the study of adsorption in HSE06+D4 (starting from r2SCAN's structures) run on GaZr4N3 (10-10) (P63/mmc, No. 194) finished: adsorption energy of H by HSE06+D4 = -0.85 eV, adsorption energy of N by HSE06+D4 = -1.89 eV, adsorption energy of H less that of N by HSE06+D4 = 1.04 eV
the study of adsorption in HSE06+D4 (starting from r2SCAN's structures) run on ScTi4N6 (130) (Cmcm, No. 63) finished: adsorption energy of H by HSE06+D4 = -0.65 eV
the study of adsorption in HSE06+D4 (starting from r2SCAN's structures) run on Nb3S4 (10-10) (P63/m, No. 176) finished: adsorption energy of H by HSE06+D4 = -1.22 eV
the study of adsorption in HSE06+D4 (starting from r2SCAN's structures) run on Pt3Ge2 (110) (Cmcm, No. 63) finished: adsorption energy of H by HSE06+D4 = -0.42 eV, adsorption energy of CO by HSE06+D4 = -1.14 eV, adsorption energy of H less that of CO by HSE06+D4 = 0.72 eV
the study of adsorption in HSE06+D4 (starting from r2SCAN's structures) run on Mg3Pt4Ga (I4/mmm), (114) surface finished: adsorption energy of H by HSE06+D4 = -0.71 eV, adsorption energy of CO by HSE06+D4 = -1.34 eV, adsorption energy of H less that of CO by HSE06+D4 = 0.63 eV
the study of adsorption in HSE06+D4 (starting from r2SCAN's structures) run on ScHf2N3 (0001) (P-3m1, No. 164) finished: adsorption energy of H by HSE06+D4 = -1.52 eV
the study of adsorption in HSE06+D4 (starting from r2SCAN's structures) run on Ir4Zn3Si (114) (I4/mmm, No. 139) finished: adsorption energy of H by HSE06+D4 = -0.89 eV, adsorption energy of CO by HSE06+D4 = -2.73 eV, adsorption energy of H less that of CO by HSE06+D4 = 1.84 eV
the study of adsorption in HSE06+D4 (starting from r2SCAN's structures) run on Zr2Mo2C3 (C2/m), (31-1) surface finished: adsorption energy of H by HSE06+D4 = -1.10 eV, adsorption energy of Cl by HSE06+D4 = -2.57 eV, adsorption energy of H less that of Cl by HSE06+D4 = 1.47 eV